Simulation summary

At the DFT-PBEsol level, Fe substituting for Co in CoNi2 (I4/mmm) (1 in 9) shows a DOS within ~0.4 eV of EF of 1.144 states/eV per atom, a spin polarization ratio near the Fermi energy of -61.50 %, a total spin moment per cell of 26.66 Bohr magnetons and a maximum atom-resolved spin moment of 2.590 Bohr magnetons. According to DFT-r2SCAN, a (11-20)-oriented ordered Zr0.5Ti0.5PtSi surface (R3m) (6.3 Å thick layer) has a specific surface energy of 2.18 J m-2. According to vdW-DF-C09, the neutral point defect Va_Rh in Ca2Rh3P (R-3m) (24 atoms/cell) has a DOS within ~0.4 eV of EF of 0.492 states/eV per atom. According to HISS, the (110) surface of Lu2Zr2O7 (C2/m) (10.9 Å film) has an E_vac − E_VBM of 8.17 eV. At the rev-vdW-DF2 level, a (110)-oriented BaCuAs surface (I41md) (9.4 Å thick layer) shows an EA of 3.11 eV. At the HISS level, a sheet of SnSSe (C2/c) (thickness of 3 layers) shows an E_vac − E_VBM of 7.16 eV. According to HSE06+D3(BJ), a sheet of ordered NiSe0.5S1.5 (P-3m1) (1L) has a calculated energy band gap of 0.78 eV. At the PET-OMAD-S (machine-learned potential) level, the point defect Nb_Ta in Ta2WN3 (P31m) (substituted fraction x = 1/12) shows a ΔE_sub of 0.04 eV. According to DFT-r2SCAN, V substituting for Ta in Ta2RhC (R-3m) (1 in 14) has a ΔE_sub of 0.20 eV. According to r²SCAN+D3(BJ), a (010)-oriented ordered Hf0.5Ti0.5NbO4 surface (Cmm2) (10.1 Å thick layer) has a maximum atom-resolved spin moment of 0.605 Bohr magnetons. According to DFT-PBEsol, BeGeN2 (I-42d) has a frequency of the lowest Γ-point optical mode (negative values denote imaginary frequencies) of 256.0 cm⁻¹. At the DFT-HSE06 level, LaTeO4F (C2/m) shows a calculated widest band gap in the vicinity of the Fermi level of 5.142 eV and a calculated E_LUMO − E_HOMO of 5.142 eV. According to DFT-PBEsol, the point defect Mn_Al (next to 1 C and 3 N) in Al6C3N2 (R-3m) (substituted fraction x = 1/24) has a total spin moment per cell of 3.999 Bohr magnetons and a maximum atom-resolved spin moment of 3.220 Bohr magnetons. At the DFT-PBEsol level, a (11-20)-oriented BaPdAg2 surface (R-3m) (4.6 Å thick layer) shows a vacuum work function of 2.76 eV. According to DFT-r2SCAN, the neutral point defect Ni_Ti in Ti2Ni3Cu (P-3m1) (vs. pure elements, 36 atoms/cell) (remark: doubtful: a reported test of magnetic order or of stability may not show what is said of it) has a formation energy E_f of 0.25 eV. At the rev-vdW-DF2 level, a (11-20) film of YScAu2Ga2 (about 9 Å thick, with Hg for the outermost Au) shows a DOS within ~0.2 eV of EF of 0.741 states/eV per atom. According to r²SCAN+SOC, the point defect Mo_Hf in HfPdCuGa (F-43m) (substituted fraction x = 1/8) has a DOS within ~0.4 eV of EF of 0.308 states/eV per atom. According to DFT-HSE06, HoRu2Si2 (I4/mmm) has a magnetization M of 0.82 μ_B/atom. At the AM05 level, Rh substituting for Co in V3Co (Pm-3n) (1 in 8) (remark: doubtful: it includes the strain energy of another functional's geometry) shows a ΔE_sub of -0.35 eV. According to DFT-r2SCAN, the neutral point defect Va_Ca in Ca2Pt3AgGe4 (P-4m2) (30 atoms/cell) has an average outward breathing displacement of the defect's nearest neighbours of -0.014 Å and a maximum host-atom displacement of 0.060 Å. At the optB88-vdW level, a (10-10)-oriented InGeBr3 surface (R-3) (8.4 Å thick layer) shows an E_vac − E_VBM of 5.80 eV. According to DFT-r2SCAN, the point defect Al_Ni in β1-trinickel silicide (substituted fraction x = 1/24) has an a-axis length of 3.477 Å, an average nearest-neighbor distance at the 12-coordinate dopant site of 2.482 Å and a per-atom volume change ΔV/V0 of 1.064 %. According to PET-OMAD-S (machine-learned potential), SrCaAg2As2 (P-3m1) has a B0 of 55 GPa. According to PET-OMat-S (machine-learned potential), the (100) surface of BaZnTiSe4 (P4/nbm) (4.1 Å film) has a specific surface energy of 0.19 J m-2.